First-principles data

According to RPBE//r2SCAN+rVV10, the etch step (*O)2SiF2 + COF2(g) → (*O)SiF3 + *OCOF (COF2 breaking the Si-O back bond; once the site has reacted with 1 HF) on hydroxylated (101) face of α-cristobalite (SiO2) bearing 4.9 Q³ silanols per nm² (1.63 nm² supercell) (remark: not checked against measurements) has an adsorption energy before reaction (negative if bound) of 0.01 eV, a reaction energy (from the separated reactants to the product) of 0.56 eV and a reaction energy (from the separated reactants to the product, at the best site found) of 0.14 eV. According to RPBE//r2SCAN+rVV10, the etch step (*Si)2(*SiI)SiI + I2(g) → (*Si)2SiI2 + *SiI2 (I2 breaking the Si-Si dimer bond) on Si(100)-(2×1), with one I on each dimer atom (1.18 nm² cell) (remark: not checked against measurements; includes the strain of a crowded layer) has an adsorption energy before reaction (negative if bound) of -0.02 eV. According to rev-vdW-DF2//r2SCAN+rVV10, the reaction HfCl4 → HfCl3* + Cl* (dissociative adsorption) on bare Ge(100), with buckled dimers (p(2×2)) (1.28 nm² cell) (remark: not checked against measurements) has an adsorption energy before reaction (negative if bound) of -0.83 eV, a reaction energy (from the separated reactants to the product) of -0.66 eV and a reaction energy (from the separated reactants to the product, at the best site found) of -0.68 eV. According to RPBE//r2SCAN+rVV10, the reaction NH3(g) → NH2* + H* (dissociative adsorption; NH2 goes to the In atom and H to the N atom) at two bonded surface atoms (bare In and bare N) on bare InN(10-10) surface (surface cell area 1.61 nm²) (remark: not checked against measurements) has an adsorption energy before reaction (negative if bound) of -0.90 eV and a reaction energy (from the separated reactants to the product) of -1.67 eV. According to RPBE//r2SCAN+rVV10, the reaction Si2H6(g) → SiH3* + SiH3* (dissociative adsorption) at the two atoms of one dimer (bare Si and bare Si) on otherwise H-covered Si(001)-2×1, with one Ge atom just under the site (2.36 nm² cell) (remark: not checked against measurements) has an adsorption energy before reaction (negative if bound) of 0.15 eV and a reaction energy (from the separated reactants to the product) of -1.88 eV. At the HSE06-D3(BJ)//r2SCAN+rVV10 level, the reaction SiH2Cl2(g) → SiH2Cl* + Cl* (dissociative adsorption; SiH2Cl goes to the As atom and Cl to the Si atom) at the two atoms of one dimer (bare Si and bare As) on otherwise H-covered Si(001)-2×1 (2.36 nm² cell) (remark: not checked against measurements) shows an adsorption energy before reaction (negative if bound) of -0.47 eV. At the HSE06-D3(BJ)//r2SCAN+rVV10 level, the ligand transfer O* + SO2Cl2 → O-SO2Cl* + Cl*, which hands Cl to a top Al atom (originally bonded to 3 O) on bare amorphous Al2O3 (1.11 nm² cell) (remark: not checked against measurements; one patch of a glass that a learned potential made) shows an adsorption energy before reaction (negative if bound) of -1.05 eV, a reaction energy (from the separated reactants to the product) of -2.93 eV and a reaction energy (from the separated reactants to the product, at the best site found) of -3.00 eV. According to ωB97M-V//r2SCAN+rVV10, the reaction SiH2(g) + CH3* → CH2(SiH3)* (insertion in a surface bond) at a surface C atom at a step's edge on 4H-SiC(0001) with bilayer-height steps and H termination away from the reaction site (neighbouring C site occupied by H, cell area 2.62 nm²) (remark: not checked against measurements; a structure isn't fully relaxed) has an adsorption energy before reaction (negative if bound) of -0.63 eV and a reaction energy (from the separated reactants to the product) of -2.25 eV. According to r2SCAN+rVV10, the ligand transfer F* + TiCl4 → Cl* + TiFCl3, which hands Cl to a top Al atom (originally bonded to 5 F) on five-coordinate site of α-AlF3(01-12) (surface unit cell of 1.92 nm²) (remark: not checked against measurements) has an adsorption energy before reaction (negative if bound) of -1.62 eV and a reaction energy (from the separated reactants to the adsorbed products, before desorption) of -0.53 eV. At the HSE06-D3(BJ)//r2SCAN+rVV10 level, the reaction GeH4(g) + Cl* → H* + GeH3Cl(g) (exchange with a surface group; the two bonds swap partners) at a surface Si atom on Cl-terminated Si(001)-(2×1) with one subsurface P atom directly below the reaction site (surface cell area 2.36 nm²) (remark: not checked against measurements; its electronic state is in doubt) shows an adsorption energy before reaction (negative if bound) of -0.19 eV, a reaction energy (from the separated reactants to the separated products) of 0.29 eV and a reaction energy (from the separated reactants to the adsorbed products, before desorption) of 0.30 eV. According to rev-vdW-DF2//r2SCAN+rVV10, the reaction N-GaMe2* + NH2 → N-GaMe(CH2)* + NH3 (hydrogen abstraction by a radical; following N-H* + GaMe3 → N-GaMe2* + CH4; the grafted Ga is bonded to one N and one NH2 of the surface) on GaN(10-10) with every surface Ga capped by one NH2 and every surface N by one H (0.99 nm² surface cell) (remark: not checked against measurements; no other adsorption site was searched) has an adsorption energy before reaction (negative if bound) of -0.22 eV. According to HSE06-D3(BJ)//r2SCAN+rVV10, the etch step (*N)3Si(NH2) + HF(g) → (*N)2SiF(NH2) + *NH (HF breaking the Si-N back bond, with a neighbouring group of the surface as the proton's relay) on amorphous Si3N4 with 4.3 NH2 and 4.3 NH per nm² (at the Si that starts bonded to N at 1.73, N at 1.73, N at 1.79 and N at 1.79 Å, whose 1.79 Å bond breaks, 1.16 nm² cell) (remark: not checked against measurements; one patch of a glass that a learned potential made; one site of one small amorphous model; the surface is metastable, as it has a lower form) has an adsorption energy before reaction (negative if bound) of -0.94 eV and a reaction energy (from the separated reactants to the product, at the best site found) of -2.07 eV. According to RPBE//r2SCAN+rVV10, the reaction O-H* + SnMe4 → O-SnMe3* + CH4 (first ligand exchange) on amorphous InGaZnO4 with 6.9 OH per nm² (1.16 nm² cell) (remark: not checked against measurements; one patch of a glass that a learned potential made) has an adsorption energy before reaction (negative if bound) of 0.50 eV, a reaction energy (from the separated reactants to the separated products) of -0.42 eV, a reaction energy (from the separated reactants to the adsorbed products, before desorption) of 0.09 eV and a desorption energy of the gaseous product of -0.51 eV. According to RPBE//r2SCAN+rVV10, the etch step *Ti + *OH + HF(g) → *Ti-F + H2O(g) (HF turning OH into H2O) on TiN(111), with a full layer of O in the places of the next N, and H on one O in three (surface unit cell of 0.93 nm²) (remark: not checked against measurements) has an adsorption energy before reaction (negative if bound) of -0.35 eV, a reaction energy (from the separated reactants to the separated products) of -0.23 eV, a reaction energy (from the separated reactants to the adsorbed products, before desorption) of -0.49 eV and a desorption energy of the gaseous product of 0.26 eV. According to r2SCAN+rVV10, the reaction GaCl3(g) + H* → GaCl2* + HCl(g) (exchange with a surface group; the molecule's Cl atom bonds to the surface group's H atom, and the rest of the molecule stays on the surface) at a surface Al atom on H-terminated AlN(0001) (three-quarters of the surface atoms H-terminated, A = 1.00 nm² per cell) (remark: not checked against measurements) has an adsorption energy before reaction (negative if bound) of -2.17 eV. According to r2SCAN+rVV10, the etch step *Hf + *OH + HI(g) → *Hf-I + H2O(g) (HI turning OH into H2O) on hydroxylated monoclinic HfO2(001), with 7.6 bridging OH per nm² (1.06 nm² cell) (remark: not checked against measurements) has an adsorption energy before reaction (negative if bound) of -0.48 eV, a reaction energy (from the separated reactants to the separated products) of 0.29 eV, a reaction energy (from the separated reactants to the adsorbed products, before desorption) of -0.98 eV and a desorption energy of the gaseous product of 1.27 eV. At the rev-vdW-DF2//r2SCAN+rVV10 level, the reaction PH3(g) → PH2* + H* (dissociative adsorption; PH2 goes to the Ga atom and H to the As atom) at two bonded surface atoms (bare Ga and bare As) on bare In0.5Ga0.5As(110) surface (surface cell area 1.46 nm²) (remark: not checked against measurements; one random arrangement of the alloy) shows an adsorption energy before reaction (negative if bound) of -0.61 eV and a reaction energy (from the separated reactants to the product) of -0.36 eV.